First-principles data

[MACE-MPA-0 (machine-learned potential)] rhombohedral CdInAlO₄ (R3m, #160), under uniaxial strain of -1% in the [0001] direction: min. optical phonon freq. at Γ (imag. as negative) = 71.93 1/cm
[hybrid DFT (HSE06)] rhombohedral LaYAl₂O₆ (R32, #155): calculated lowest direct band-gap energy E_dir = 6.252 eV